Calculated properties

Compound, System, Theory, Remark, log10(rate on NiSi(010) / rate on SiO2) at 150 °C, log10(rate on NiSi(010) / rate on SiO2) at 250 °C, log10(rate on NiSi(010) / rate on SiO2) at 350 °C
"bare NiSi(010), in the setting Pnma, whose b is the shortest axis versus amorphous SiO2 with 4.1 OH per nm²", "initial uptake of Mo(CO)6 with no inhibitor, precursor gas at 10 Pa", transition-state theory on rev-vdW-DF2//r2SCAN+rVV10 (no better than guessing on published processes), "this method missed its lab check on sticking probabilities; first steps on ideal surfaces, not a film's selectivity; one patch of a glass that a learned potential made; the slab has a lower form; this approach missed its lab check on selectivity", 7.3, 5.9, 4.8